[PW6B95-D3(BJ)//ωB97X-D3(BJ)] B(CH3)3 + NH2 → B(CH2)(CH3)2 + NH3 (abstraction, gas phase) (remark: the same calculation in ωB97M-V missed its lab check on activation energies): ΔH‡(298 K) relative to separated reactants on the doublet surface = 15.3 kJ/mol
[ωB97M-V//ωB97X-D3(BJ)] gas-phase oxidative addition MoCp2 + GeH4 → MoH(GeH3)Cp2 (remark: this method missed its lab check on activation energies): 298 K activation enthalpy for the triplet channel measured from the separated-reactant asymptote = 47.9 kJ/mol
[PBE0-D3(BJ)//ωB97X-D3(BJ)] gas-phase abstraction Zr(N(CH3)2)4 + H → Zr(CH3NCH2)(N(CH3)2)3 + H2 (remark: the same calculation in ωB97M-V missed its lab check on activation energies): ΔH‡(298 K) relative to separated reactants on the doublet surface = -5.2 kJ/mol
[r2SCAN-D4//ωB97X-D3(BJ)] gas-phase MeCp protonolysis MeCpPtMe3 + HBr → Pt(CH3)3Br + MeCpH, MeCpH: 1-methylcyclopentadiene (remark: the same calculation in ωB97M-V missed its lab check on activation energies): activation enthalpy at 298 K relative to the separated reactants on the singlet surface = 45.7 kJ/mol
[PW6B95-D3(BJ)//ωB97X-D3(BJ)] homogeneous gas-phase protolytic reaction between RhCl3 and CH3SH producing Rh(CH3S)Cl2 and HCl (remark: the same calculation in ωB97M-V missed its lab check on activation energies; a ground state's spin is unsure): 298 K activation enthalpy for the triplet channel measured from the separated-reactant asymptote = -66.1 kJ/mol
[PBE0-D3(BJ)//ωB97X-D3(BJ)] gas-phase reaction of (η5-C5H5)In with HCl to form InCl and C5H6 (remark: the same calculation in ωB97M-V missed its lab check on activation energies): activation enthalpy at 298 K relative to the separated reactants on the singlet surface = 20.6 kJ/mol
[PW6B95-D3(BJ)//ωB97X-D3(BJ)] gas-phase ligand exchange B(CH3)3 + Si(CH3)3(N(CH3)2) → B(CH3)2(N(CH3)2) + Si(CH3)4 (remark: not checked against measurements): activation enthalpy at 298 K relative to the separated reactants on the singlet surface = 131.5 kJ/mol
[PBE0-D3(BJ)//ωB97X-D3(BJ)] homogeneous gas-phase protolytic reaction between BCl3 and PH3 producing BCl2PH2 and HCl (remark: the same calculation in ωB97M-V missed its lab check on activation energies): activation enthalpy at 298 K relative to the separated reactants on the singlet surface = 107.7 kJ/mol
[ωB97M-V//ωB97X-D3(BJ)] the gas-phase abstraction Co(EtCp)2 + OH → Co(cyclo[C(CHCH3)CHCHCHCH])(EtCp) + H2O (remark: this method missed its lab check on activation energies): 298 K activation enthalpy for the triplet channel measured from the separated-reactant asymptote = -32.0 kJ/mol
[PW6B95-D3(BJ)//ωB97X-D3(BJ)] homogeneous gas-phase protolytic reaction between SiF4 and CH3C(O)OH producing SiF3OC(CH3)(O) and HF (remark: the same calculation in ωB97M-V missed its lab check on activation energies; the saddle lies below the separated products; part of the path wasn't followed, so the barrier may be higher): activation enthalpy at 298 K relative to the separated reactants on the singlet surface = 35.2 kJ/mol
[CCSD(T)//ωB97X-D3(BJ)] the gas-phase protolysis W(OH)F5 + H2O → W(OH)2F4 + HF (remark: the same calculation in ωB97M-V missed its lab check on activation energies; its basis overbinds saddles with such heavy atoms, so the barrier is probably too low): activation enthalpy at 298 K relative to the separated reactants on the singlet surface = 55.6 kJ/mol
[PBE0-D3(BJ)//ωB97X-D3(BJ)] homogeneous gas-phase protolytic reaction between MoCl4 and PH3 producing Mo(PH2)Cl3 and HCl (remark: the same calculation in ωB97M-V missed its lab check on activation energies): 298 K activation enthalpy for the triplet channel measured from the separated-reactant asymptote = 69.9 kJ/mol